Crystal; Symmetry; Theory; Density of electronic states g(E) within roughly 0.2 eV on either side of the Fermi level [states/eV per atom]
Au4CuGaAs; P4/mmm; r2SCAN-L; 0.360